Computed values

At the r2SCAN+rVV10 level, tetrakis(ethylmethylamido)hafnium adsorbed on a full inhibitor layer of (dimethylamino)trimethylsilane (bound by SiMe3(NMe2) + H* → SiC3H9* + C2H7N; 2.8 per nm²), less one molecule per cell, on a-SiO2 with a surface OH coverage of 4.1 per nm² (1.45 nm² cell) (remark: not checked against measurements; one patch of a glass that a learned potential made; the slab has a lower form) shows a molecular adsorption energy (negative if bound) of -0.82 eV.